First-principles data

* ScPd4CuGa2 (P4/mmm), neutral Cu vacancy defect, 32-atom cell: r2SCAN meta-GGA mean radial displacement of the defect's first coordination shell (positive outward) -0.019 Å, largest displacement magnitude among host-lattice atoms 0.024 Å
* ordered Sr0.5Ca0.5Al2O4 (Imm2), neutral O vacancy defect (site 2 of 3), 42-atom cell: HSE06 hybrid DFT mean radial displacement of the defect's first coordination shell (positive outward) -0.247 Å, largest displacement magnitude among host-lattice atoms 0.280 Å
* SrInClBr2 (P21/m), neutral Cl vacancy, 30-atom cell: HSE06 hybrid DFT (remark: doubtful: a label or description may not fit the structure that was computed) mean radial displacement of the defect's first coordination shell (positive outward) -0.159 Å
* ordered Sn2SbTe0.5Se0.5 (Fmm2), neutral Sn vacancy defect (next to 2 Sb, 2 Se and 2 Te), 32-atom cell: r2SCAN meta-GGA mean radial displacement of the defect's first coordination shell (positive outward) 0.051 Å, largest displacement magnitude among host-lattice atoms 0.363 Å
* TaMo4 (I4/mmm), neutral Ta vacancy, 25-atom cell: r2SCAN meta-GGA mean radial displacement of the defect's first coordination shell (positive outward) -0.013 Å, largest displacement magnitude among host-lattice atoms 0.016 Å
* La2PdGe2 (C2/m), neutral Pd antisite on the La site (8-fold site), 30-atom cell: r2SCAN meta-GGA mean radial displacement of the defect's first coordination shell (positive outward) 0.004 Å, largest displacement magnitude among host-lattice atoms 0.246 Å
* ordered ZnS0.125Se0.875 (Cm), neutral Se vacancy defect (site 5 of 5), 32-atom cell: r2SCAN meta-GGA mean radial displacement of the defect's first coordination shell (positive outward) -0.233 Å, largest displacement magnitude among host-lattice atoms 0.749 Å
* RaSr3S4 (Cmmm), neutral Ra vacancy defect, 32-atom cell: r2SCAN meta-GGA mean radial displacement of the defect's first coordination shell (positive outward) 0.081 Å, largest displacement magnitude among host-lattice atoms 0.111 Å
* ZrTa2Ir2Ga2 (R-3m), neutral Ir antisite on the Ta site, 28-atom cell: r2SCAN meta-GGA mean radial displacement of the defect's first coordination shell (positive outward) -0.021 Å, largest displacement magnitude among host-lattice atoms 0.661 Å
* ordered Hg0.2Zn0.8S0.4Te0.6 (R3m), neutral Te antisite on the Hg site, 40-atom cell: r2SCAN meta-GGA mean radial displacement of the defect's first coordination shell (positive outward) 0.113 Å, largest displacement magnitude among host-lattice atoms 0.696 Å
* Bi5SbSe2Te7 (P1), neutral Bi vacancy defect (site 2 of 5), 30-atom cell: r²SCAN+D3(BJ) mean radial displacement of the defect's first coordination shell (positive outward) 0.028 Å, largest displacement magnitude among host-lattice atoms 0.610 Å
* Pt7Ag5 (C2/m), neutral Ag vacancy defect (site 3 of 3), 36-atom cell: r2SCAN meta-GGA mean radial displacement of the defect's first coordination shell (positive outward) -0.052 Å, largest displacement magnitude among host-lattice atoms 0.123 Å